DFT results

O at the asymmetric 33.6° grain boundary (-2 -13 5)/(-3 -3 2) (Σ33) in bcc Mo, lowest arrangement found, 5.73 solute atoms per nm²; RPBE (remark: not checked against measurements; a lower structure may exist); ΔE_seg averaged per solute atom, reference most stable site in bulk Mo (negative = bound): -2.66 eV